Computed values

r²SCAN+rVV10 gives a free-standing (101) film of 5 cation layers cut from tetragonal (P42/nmc) Hf0.5Zr0.5O2 (indexed on a 3.6 × 3.6 × 5.2 Å cell, Hf and Zr in alternate planes, with 3 HCl taken up on each face per 45 Å² cell) (remark: not checked against measurements; the bare film is only metastable; it may have no barrier to the lower form; only metastable) an energy change from the bare film (per HCl taken up, negative if favorable) of -1.503 eV. r²SCAN+rVV10 gives a slab model of the orthorhombic Pbcn HfO2 (111) surface (free-standing, 5 cation layers) (4 adsorbed H2O per face per 48 Å² surface unit cell, indices based on a 4.9 × 5.7 × 5.2 Å unit cell) (remark: this method missed its lab check; the bare film is only metastable) an energy change from the bare film (per H2O taken up, negative if favorable) of -1.510 eV.